DFT results

* Cu in #225, H-S pair (interstitial H and S on Cu's site), supercell of 108 sites, pair distance 4.00 Å, 1 shared host neighbour, H with 6 neighbouring Cu: DFT (r2SCAN) (remark: not checked against measurements) binding energy (positive if they attract) -0.030 eV